DFT results

crystal	symmetry	system	method	remark	result	measured
GeSiC	C2/m	(010) surface, 5.1 Å film	PBE	-	DOS within ~0.2 eV of E_F 0.424 states/eV per atom	-
Cd₅HgS₆ (cadmium mercury sulfide)	#156	arsenic-on-sulfur substitution (site 1 of 6), 1 in 18	r2SCAN	-	substitution energy E_sub 2.59 eV	-
zincblende Si₀.₅Ge₀.₅	-	-	GFN1-xTB (tight binding)	-	Voigt–Reuss–Hill shear modulus 38.88 GPa; modulus of elasticity (Hill average) 99.70 GPa; elastic stiffness constant C11 114.1 GPa; elastic stiffness constant C12 57.39 GPa; elastic stiffness constant C44 48.05 GPa	-
BiSbSeTe₂	-	phosphorus-on-tellurium substitution (site 2 of 4) in a sheet, 1 in 8	PET-OMat-S (machine-learned potential)	-	substitution energy E_sub 1.15 eV	-
Sn3GeS8	P2/m	sheet, 1 layer	rev-vdW-DF2	-	computed minimum direct band gap 1.223 eV	-
VAsO5	P-1	sheet, 1 layer	PBE+D3(BJ)	-	CBM depth below vacuum 7.17 eV	-
CsNaK₂Cl₄ (cesium sodium potassium chloride)	#38	-	r2SCAN	-	heat of formation -2.04 eV/atom	-
HfZrTi₂O₈ (hafnium zirconium titanium oxide)	#82	-	LDA	-	atomic volume 10.3 Å³ per atom	-
K2NiF4-type Ba₂SnO₄	-	(001) surface, 13.2 Å film	RPBE	doubtful: it includes the strain energy of another functional's geometry	surface energy σ 0.40 J m-2	-
WS2	-	sheet	LDA	-	CBM depth below vacuum 4.13 eV	-
LaNiZnSi (lanthanum nickel zinc silicide)	#65	(100) surface, 4.2 Å film	r2SCAN	doubtful	DOS within ~0.2 eV of E_F 0.417 states/eV per atom	-
Si₃CGe₂	#156	neutral silicon antisite on the carbon site, 24-atom cell	GFN1-xTB (tight binding)	-	DOS within ~0.4 eV of E_F 0.204 states/eV per atom	-
HgZnSSe	#160	(11-20) surface, 8.1 Å film	PBEsol	-	computed minimum direct band gap 1.219 eV	-
γ-P₃N₅	-	-	LDA	-	heat of formation -0.65 eV/atom	P3N5 (phase not stated): formation enthalpy = -298 kJ/mol
GeSi₂C₂Sn	#156	boron-on-carbon substitution (next to 3 Si and 1 Sn), 1 in 8	r2SCAN	-	unit-cell edge length a 3.501 Å; unit cell dimension c 8.878 Å; ⟨d_NN⟩ (dopant site, 4-fold coordination) 2.140 Å; relative change in volume per atom 0.973 %	-
Be₄La₂YScO₁₀	#1	-	SevenNet-l3i5 (machine-learned potential)	-	K_0 84 GPa	-